Computed values

We ran r²SCAN-D4/SMD//B3LYP-D4 with no outer waters on the aqueous conversion of [Sr(SO4)(H2O)7] (dodecahedral, singlet, ligand bound by 1 sulfuryl O) to [Sr(SO4)(H2O)6] (pentagonal bipyramidal, singlet, ligand bound by 1 sulfuryl O) (balanced by liquid water; ligand, in any protonation state: sulfate) (remark: not checked against measurements) and found that its standard Gibbs energy change at 25 °C is 1.6 kJ/mol.
We ran ωB97X-D3(BJ) on gaseous BBr2I and found that its dipole moment is 0.14 D.
We ran LC-ωPBE-D3(BJ)/SMD//B3LYP-D4 with no outer waters on the aqueous conversion of [Ce(C2H5O7P2)(OH)(H2O)5]⁻ (square antiprismatic, doublet, ligand bound by 2 phosphoryl O, protonated at alcohol O and phosphoryl O) to [Ce(C2H5O7P2)(OH)(H2O)3]⁻ (octahedral, doublet, ligand bound by 2 phosphoryl O, protonated at alcohol O and phosphoryl O) (balanced by liquid water; ligand, in any protonation state: 1-hydroxyethane-1,1-diphosphonate) (remark: not checked against measurements) and found that its standard Gibbs energy change at 25 °C is -22.6 kJ/mol.
We ran PBE0-D3(BJ)//ωB97X-D3(BJ) on the dissociative (e,2e) reaction of gas-phase RuH(CO)3 leading to neutral Ru(CO)3 and the H⁺ ion (remark: not checked against measurements) and found that its thermochemical threshold energy at 0 K is 16.22 eV.
We ran LAK on r²SCAN geometries on an O atom (bonded to 1 In and 3 Zn; 3.15 Å from the defect) at interstitial H (charge +1; as a hydroxyl; nearest metals Zn at 2.4 Å, Zn at 2.5 Å, Zn at 2.5 Å, Zn at 2.5 Å and In at 2.6 Å) in a-In-Zn-O (cation ratio In:Zn = 1:3) (remark: such values missed their lab check; a learned potential made the glass) and found that its quadrupole coupling C_Q of ¹⁷O is -1.44 MHz.
We ran DD-PBE0 on a-InGaZnO (In:Ga:Zn = 2:1:3) with one O atom replaced by N (remark: a learned potential made the glass; not checked against measurements, and a related check on crystals missed; the sites that gave a value needn't be typical) and found that its standard deviation over sites of the reaction energy of filling the O vacancy (from ½N2, charge 0 when empty and -1 when filled, Fermi level at the conduction band minimum) is 0.47 eV and its standard deviation over sites of the reaction energy of filling the O vacancy (from ½N2, charge +2 when empty and -1 when filled, Fermi level at the conduction band minimum) is 0.70 eV.
When the (210) twin boundary in C54 TiSi2 (a shortest, c longest) is calculated with r2SCAN meta-GGA (remark: not checked against measurements), the grain boundary energy is 1.674 J/m² and the excess volume per area is 0.33 Å.
When the reaction AuCl(PH3)(g) + e⁻ → Au(PH3)(g) + Cl⁻(g) is calculated with ωB97M-V//ωB97X-D3(BJ) (remark: not checked against measurements), the thermochemical threshold energy at 0 K is 0.91 eV.
We ran r²SCAN+rVV10 on wurtzite Al0.75Sc0.25N doped with 8.33% Y on the cation sites ((0001) film, -3% epitaxial strain, one Al32Sc12Y4N48 SQS supercell) and found that its effective coordination number of Al is 4.0, its mean bond length of Al is 1.888 Å, its effective coordination number of Y is 4.0, its mean bond length of Y is 2.177 Å, its effective coordination number of Sc is 3.9 and its mean bond length of Sc is 2.060 Å.
We ran a collision-limit estimate on ωB97M(2)//PBE0-D3(BJ) on the gas-phase reaction TaCl5(CO) → TaCl5 + CO (remark: not checked against measurements; at the collision or kT/h limit) and found that its log10 of an upper bound on the high-pressure rate constant in s⁻¹ (200 °C) is 13.0.
When an In atom (bonded to 5 O at 2.06 to 2.38 Å) in amorphous InGaZnO_x (In/Ga/Zn molar ratio 1/1/4) (melt-quench model no. 1, without defects) is calculated with LAK on r²SCAN geometries (remark: such values missed their lab check, which had only other elements; a learned potential made the glass), the quadrupole coupling C_Q of ¹¹⁵In is 155 MHz.
When gaseous LaCl3(NHMe2) is calculated with PBE0-D3(BJ), the dipole moment is 3.71 D, the HOMO energy is -8.42 eV, the calculated HOMO-LUMO gap is 7.25 eV, the zero-point energy is 256.7 kJ/mol, the standard entropy at 298 K is 468 J/(mol K) and the harmonic wavenumber of the strongest infrared band is 306 cm-1.